{"formula": "Ta2Ni2Al", "sg": "P4/mbm", "xc": "r2SCAN", "density of states within about 0.2 eV of the Fermi energy [states/eV per atom]": 0.539}
{"formula": "NiAg8", "sg": "I4/mmm", "case": "+3% (001) biaxial strain", "xc": "HSE12", "remark": "doubtful", "density of states within about 0.2 eV of the Fermi energy [states/eV per atom]": 0.232}
{"formula": "AlGa3Ta4", "sg": "Pmm2", "case": "+0.5% [001] uniaxial strain", "xc": "r²SCAN+SOC", "density of states within about 0.2 eV of the Fermi energy [states/eV per atom]": 0.210}
{"formula": "GaCu6Sb", "sg": "Pmm2", "case": "at a pressure of 10 GPa", "xc": "PBEsol", "density of states within about 0.2 eV of the Fermi energy [states/eV per atom]": 0.256}
{"formula": "Al3CuIr3", "sg": "R3m", "case": "-3.6% (10-10) biaxial strain", "xc": "PBEsol", "density of states within about 0.2 eV of the Fermi energy [states/eV per atom]": 0.580, "E(ε) − E(0) [meV/atom]": 50.73, "average in-plane normal stress (+ tensile, − compressive) [GPa]": -17.31}
{"formula": "Mn4CdGaC2", "sg": "P-6m2", "case": "on the lattice of Mn4ZnGaC2", "xc": "BEEF-vdW", "density of states within about 0.2 eV of the Fermi energy [states/eV per atom]": 0.539, "spin polarisation near the Fermi level [%]": -20.68, "highest spin magnetic moment among all atomic sites [μB]": 2.207}
{"formula": "CV2", "sg": "P-3m1", "case": "+2.4% uniaxial strain along [0001]", "xc": "GW (G0W0@PBEsol)", "density of states within about 0.2 eV of the Fermi energy [states/eV per atom]": 0.345, "Fermi velocity averaged over the Fermi surface [10⁵ m/s]": 2.220}
{"formula": "Sn2PdAu4Ag", "sg": "Pmm2", "xc": "PBEsol", "density of states within about 0.2 eV of the Fermi energy [states/eV per atom]": 0.317}
{"formula": "Hf2NaCl6", "sg": "P-31m", "xc": "HSE06", "density of states within about 0.2 eV of the Fermi energy [states/eV per atom]": 0.698}
{"formula": "PdMoTiHf", "sg": "P4mm", "case": "+1.2% (001) biaxial strain", "xc": "GAM", "density of states within about 0.2 eV of the Fermi energy [states/eV per atom]": 0.755, "Fermi velocity averaged over the Fermi surface [10⁵ m/s]": 3.588, "E(ε) − E(0) [meV/atom]": 3.730, "average in-plane normal stress (+ tensile, − compressive) [GPa]": 3.347}
{"formula": "ZrHfI4Cl2", "sg": "C2", "xc": "OFR2", "remark": "doubtful", "density of states within about 0.2 eV of the Fermi energy [states/eV per atom]": 0.416}
{"formula": "CaSi2", "sg": "P42/mnm", "xc": "WC", "density of states within about 0.2 eV of the Fermi energy [states/eV per atom]": 0.290}